Crystal & Space group & Case & Functional & Result \\
\hline
CrRh$_5$Pt$_2$ & I4/mmm, #139 & - & r2SCAN & Cr 3d PDOS per atom integrated over occupied states 4.8; occupied Cr 3d band center relative to the Fermi level -2.37 eV; Rh 4d PDOS per atom integrated over occupied states 8.2; occupied Rh 4d band center relative to the Fermi level -3.00 eV; Pt 5d PDOS per atom integrated over occupied states 8.9; occupied Pt 5d band center relative to the Fermi level -3.71 eV \\
Y3RhIr2 & Cmmm & - & r2SCAN & yttrium 4d density of states at the Fermi energy per eV per yttrium atom 0.17; rhodium 4d density of states at the Fermi energy per eV per rhodium atom 0.43; iridium 5d density of states at the Fermi energy per eV per iridium atom 0.35 \\
Na$_2$Hf$_2$ZrS$_6$ & C2/m, #12 & - & r2SCAN & interband ε$_2$ at 3 eV 7.3; interband ε$_2$ at 5 eV 3.4 \\
Ti$_3$Ga$_4$ & I4/mmm, #139 & - & r2SCAN & titanium 3d density of states at the Fermi energy per eV per titanium atom 1.35; gallium 4s density of states at the Fermi energy per eV per gallium atom 0.011; gallium 4p density of states at the Fermi energy per eV per gallium atom 0.16 \\
MgRhSn$_3$ & C2/m, #12 & - & r2SCAN & Drude plasma energy ħΩ_p 3.48 eV; root mean square (RMS) electron velocity on the Fermi surface 5.86 ×10⁵ m/s; product of resistivity and mean free path 25.4 ×10⁻¹⁶ Ω m²; lowest Drude plasma frequency 3.10 eV; highest plasma frequency ω$_p$ in any direction 3.69 eV; resistivity–mean free path product along the best axis 22.1 ×10⁻¹⁶ Ω m² \\
Y4Ni3Au & Pmm2 & - & r2SCAN & mean Y Bader volume 16.7 Å³; mean Ni Bader volume 23.8 Å³; mean Au Bader volume 29.9 Å³ \\
KCuSe & Cmcm, #63 & - & r2SCAN+rVV10 shifted to the HSE06 gap & refractive index n$_a$ at 589 nm 1.90; refractive index along the b axis at 589 nm 2.25; RI at 589 nm (along c) 2.78 \\
Ag2MnAlSe4 & I-4 & - & HSE06 & theoretical band gap in one spin channel 3.11 eV \\
Mg2InSn & P4/mmm & - & r2SCAN & formation energy per atom -0.11 eV atom⁻¹ \\
Li$_4$CaBi$_2$ & R$\bar{3}$m, #166 & - & r2SCAN & formation energy per atom -0.77 eV atom⁻¹ \\
paraelectric SbSI & - & - & r2SCAN+rVV10 & band center ε_5p − E$_{VBM}$ of occupied I states -1.57 eV \\
K$_2$LuIO$_6$ & Fm$\bar{3}$m, #225 & - & r2SCAN & principal component of the electric field gradient at the potassium site 0.00 ×10²¹ V/m²; principal component of the electric field gradient at the lutetium site 0.00 ×10²¹ V/m²; principal component of the electric field gradient at the iodine site 0.00 ×10²¹ V/m²; principal component of the electric field gradient at the oxygen site 14.9 ×10²¹ V/m²; asymmetry parameter η of the O EFG tensor 0.00; magnitude of e²qQ/h at the O site 9.20 MHz \\
La3TiAl8 & R3m & - & r2SCAN & Al 3p PDOS per atom integrated over occupied states 2.1; occupied Al 3p band center relative to the Fermi level -3.08 eV \\
Y$_2$HfO$_5$ & Pnma, #62 & - & r2SCAN & elastic constant C$_{44}$ 97.1 GPa; elastic constant C$_{55}$ 47.0 GPa; elastic constant C$_{66}$ 60.7 GPa \\
LaNi$_2$Al & Pmma, #51 & - & r2SCAN & Drude plasma energy ħΩ_p 3.69 eV; root mean square (RMS) electron velocity on the Fermi surface 4.56 ×10⁵ m/s; product of resistivity and mean free path 17.2 ×10⁻¹⁶ Ω m²; lowest Drude plasma frequency 3.39 eV; highest plasma frequency ω$_p$ in any direction 3.89 eV; resistivity–mean free path product along the best axis 15.7 ×10⁻¹⁶ Ω m² \\
SrIr$_4$Sn$_6$ & I$\bar{4}$2m, #121 & 193Ir Mössbauer parameters & r2SCAN & isomer shift (IS) at the Ir site relative to Ir metal -0.78 mm/s \\
ScPtCuSn & F$\bar{4}$3m, #216 & - & r2SCAN & DOS at E$_F$ 0.32 per eV per atom \\
La$_2$AuAlSe$_5$ & Cmc2$_1$, #36 & - & r2SCAN+rVV10 & energy separation between the two highest valence bands 0.00 eV \\
Sr$_4$AlP$_4$ & P4$_2$/nmc, #137 & - & r2SCAN+rVV10 & nearest-neighbour Al–P distance 2.39 angstrom; nearest-neighbour Sr–P distance 3.11 angstrom \\
Pd$_4$Cu$_3$Al$_2$ & P$\bar{3}$m1, #164 & - & r2SCAN & Drude plasma energy ħΩ_p 5.98 eV; root mean square (RMS) electron velocity on the Fermi surface 9.92 ×10⁵ m/s; product of resistivity and mean free path 13.9 ×10⁻¹⁶ Ω m²; lowest Drude plasma frequency 3.94 eV; highest plasma frequency ω$_p$ in any direction 6.77 eV; resistivity–mean free path product along the best axis 10.9 ×10⁻¹⁶ Ω m² \\
Rb$_3$Ac$_2$BiSe$_6$ & C2/m, #12 & - & r2SCAN+rVV10 & n-type DOS effective mass 2.2 m₀; 300 K effective density of conduction-band states N$_C$ 8.2e+19 cm⁻³; ΔE to next CB 0.10 eV; m$_h$* 3.0 m₀; valence-band density-of-states effective mass 7.9 m₀; valence-band effective DOS at 300 K 5.6e+20 cm⁻³ \\
SrAu2ZnGa2 & P-3m1 & - & r2SCAN & magnitude of e²qQ/h at the Zn site 6.85 MHz; highest pure quadrupole resonance frequency of zinc 2.05 MHz; principal component of the electric field gradient at the gallium site 6.16 ×10²¹ V/m²; asymmetry parameter η of the Ga EFG tensor 0.00; magnitude of e²qQ/h at the Ga site 25.5 MHz; highest pure quadrupole resonance frequency of gallium 12.7 MHz \\
ScMnRu$_2$ & P4/mmm, #123 & - & r2SCAN & Drude plasma energy ħΩ_p 5.92 eV; root mean square (RMS) electron velocity on the Fermi surface 5.38 ×10⁵ m/s; product of resistivity and mean free path 8.14 ×10⁻¹⁶ Ω m²; lowest Drude plasma frequency 5.77 eV; highest plasma frequency ω$_p$ in any direction 6.21 eV; resistivity–mean free path product along the best axis 7.35 ×10⁻¹⁶ Ω m² \\
Eu$_4$CmO(BO$_3$)$_3$ & Cm, #8 & - & r2SCAN & n-type DOS effective mass 0.60 m₀; 300 K effective density of conduction-band states N$_C$ 1.2e+19 cm⁻³; E(next same-spin CB) − E(lowest CB) 0.48 eV; spin splitting between the conduction band edges 0.18 eV; valence-band density-of-states effective mass 20 m₀; valence-band effective DOS at 300 K 2.2e+21 cm⁻³ \\